DFT results

r2SCAN+rVV10 gives the LaZnSn (10-14) surface [#194] a surface energy of 1.09 J/m².
r2SCAN predicts that the Sc5Ge2 (20-1) surface [#15] has a surface energy of 1.29 J/m².
r2SCAN gives the ordered In0.75Al0.25Sb (210) surface [#215] a surface energy of 0.63 J/m².
r2SCAN predicts that the Cu2ZnGeTeS3 (20-1) surface [#8] (remark: may be polar) has a surface energy of 0.46 J/m².
r2SCAN gives the SmMoO4Cl (110) surface [#12] a surface energy of 0.50 J/m².
r2SCAN gives the AgCuHgSiSe4 (101) surface [#82] a surface energy of 0.30 J/m².
r2SCAN predicts that the La6Ga11TaO28 (11-1) surface [#5] has a surface energy of 1.05 J/m².
r2SCAN gives the TiVW2 (012) surface [#71] a surface energy of 3.05 J/m².
r2SCAN gives the (021) surface of Ba3Ag3Au2 [Cmcm] a surface energy of 0.55 J/m².
r2SCAN gives the NbMo4 (010) surface [#12] a surface energy of 2.92 J/m².
r2SCAN+rVV10 predicts that the PrRhIn4 (100) surface [#63] has a surface energy of 1.23 J/m².
r2SCAN+rVV10 gives the D023-ZrGa3 (112) surface a surface energy of 1.48 J/m².
r2SCAN predicts that the ScHf3 (10-12) surface [#194] has a surface energy of 1.98 J/m².
r2SCAN predicts that the (01-12) surface of Sr9Pb3O2 [P-3m1] has a surface energy of 0.55 J/m².
r2SCAN predicts that the (100) surface of Cd2GeSiP4 [I-4] has a surface energy of 0.94 J/m².
r2SCAN gives the Ba3Rh(CN)3 (10-10) surface [#176] a surface energy of 0.48 J/m².